Formula	Space group	System	Functional	Remark	Result
Ba2Pt4InSn(10-10) surface	P-3m1	8.0 Å thin film	HSE12	doubtful	density of states within about 0.2 eV of the Fermi energy 0.281 states/eV per atom
CoNi5Zn6	Cmmm	-	PET-OMat-S (machine-learned potential)	-	Hill shear modulus 36.67 GPa; VRH-averaged elastic modulus E 101.7 GPa; Hill-averaged Poisson ratio 0.386; longitudinal wave velocity of the polycrystalline aggregate 4.794 km/s; transverse wave speed c_T in a polycrystalline solid 2.064 km/s; Debye temperature Θ_D from the average sound velocity 303.5 K
Mn3Ga4	R-3m	-	PET-OMat-S (machine-learned potential)	-	elastic stiffness constant C44 30.35 GPa; Hill-averaged Poisson ratio 0.272; longitudinal wave velocity of the polycrystalline aggregate 4.005 km/s; transverse wave speed c_T in a polycrystalline solid 2.242 km/s; Debye temperature Θ_D from the average sound velocity 303.0 K
delafossite YCuO2	R-3m	Cd_Cu defect, site fraction 1/7	HLE17	-	total magnetization of the cell 1.003 μB; max. atomic spin moment m_s 0.234 μB
CsTl2NbTe3Se	Cm	-	SOGGA11-X	doubtful: it includes the strain energy of another functional's geometry	mixing energy relative to CsTl2NbTe4 and CsTl2NbSe4 in the I-42m structure -0.501 meV per atom
Sc2NiGa(110) surface	P4/mmm	6.8 Å thin film	LDA	doubtful	density of states within about 0.2 eV of the Fermi energy 0.807 states/eV per atom
Rh5Cu(110) surface	P4/mmm	3.8 Å thin film	LDA	-	density of states within about 0.2 eV of the Fermi energy 2.285 states/eV per atom
CuGe2As3(010) surface	Cc	17.8 Å thin film	HSE06	doubtful	work function 4.70 eV
NiAs-type niobium(II) sulfide(10-10) surface	-	8.5 Å thin film	LDA	-	density of states within about 0.2 eV of the Fermi energy 0.625 states/eV per atom
Ta5WMo6	Immm	-	HSE06	-	computed E_gap 0.00 eV
TaWSSe3	P-6m2	neutral Se vacancy (site 2 of 3), 36-atom cell, from the pure elements	PET-MAD-S 1.6 (machine-learned potential)	doubtful: it includes the strain energy of another functional's geometry	E_f 3.03 eV
ordered Ba2CN2BrI0.5Cl0.5	P1	-	PBEsol	doubtful: it relaxed to a cell whose proportions differ from the given one's by over 8%	hole effective mass m_h* harmonically averaged over directions 2.732 m0; mixing energy relative to Ba2CN2BrI and Ba2CN2BrCl in the Cm structure 2.969 meV per atom
BaAuSbTe3	P21/m	Bi_Te defect (next to 1 Au and 2 Sb), site fraction 1/12	r²SCAN	-	substitution energy E_sub 1.06 eV
RuPSe(010) surface	P21/c	5.9 Å thin film	r²SCAN	-	CBM depth below vacuum 4.72 eV
Nb2Ni9Cu	P4/mmm	W_Nb defect, site fraction 1/8	PBEsol	-	density of states within about 0.4 eV of the Fermi energy 0.634 states/eV per atom
yttrium selenide fluoride (YSeF)	P4/nmm	-	SevenNet-0 (machine-learned potential)	-	bulk modulus B 87 GPa
ordered Y2Se2.5Te0.5	C2/m	neutral F_i defect, 30-site supercell, all Δμ = 0 relative to the elemental phases	HSE06	doubtful: it includes the strain energy of another functional's geometry	E_f -2.02 eV
TaRh	P4/mmm	(101) surface, 13.7 Å film	HSE06	-	work function 4.48 eV
ordered In0.75Ga0.25P0.25Sb0.75	Cm	-	PBEsol	-	Hill shear modulus 24.78 GPa; VRH-averaged elastic modulus E 63.71 GPa; Hill-averaged Poisson ratio 0.285; Vickers hardness predicted by an empirical model 3.742 GPa; longitudinal wave velocity of the polycrystalline aggregate 3.867 km/s; transverse wave speed c_T in a polycrystalline solid 2.119 km/s
VTc(110) surface	Pm-3m	10.6 Å thin film	LDA	-	work function 4.90 eV
La2AsSe(110) surface	P4/mmm	9.1 Å thin film	HSE06	-	computed E_gap 0.00 eV
Hf3ZrCN3	Pm-3m	Cl substituting for N, 1 in 12	PBEsol	-	density of states within about 0.4 eV of the Fermi energy 0.278 states/eV per atom
Na2MnTeO6	R3	Se_O defect (3-fold site), site fraction 1/24	HSE06	-	computed maximum gap around the Fermi energy 2.646 eV; computed energy gap between occupied and unoccupied states 2.646 eV; total magnetization of the cell 12 μB; max. atomic spin moment m_s 2.844 μB
Hf2TaRu(110) surface	P4/mmm	6.8 Å thin film	PBEsol	-	density of states within about 0.2 eV of the Fermi energy 0.973 states/eV per atom